First-principles data

Compound & System & Method & Remark & Result \\
\hline
α-quartz O2Si & (B_{Si} + H_{i}) complex, lowest-energy configuration for each charge state & HSEsol & not checked against measurements & lowest principal value of the elastic dipole (positive if it expands the crystal) (charge 0) -3.3 eV; middle principal value of the elastic dipole (positive if it expands the crystal) (charge 0) -2.8 eV; highest principal value of the elastic dipole (positive if it expands the crystal) (charge 0) 2.7 eV \\
wurtzite OZn & Sn_{Zn} defect, lowest-energy configuration for each charge state & hybrid DFT (HSE06) & unreliable, as a carrier is only weakly bound; not checked against measurements & lowest principal value of the elastic dipole (positive if it expands the crystal) (charge +1, Fermi level at the valence band top) 10.7 eV; middle principal value of the elastic dipole (positive if it expands the crystal) (charge +1, Fermi level at the valence band top) 12.4 eV; highest principal value of the elastic dipole (positive if it expands the crystal) (charge +1, Fermi level at the valence band top) 12.4 eV \\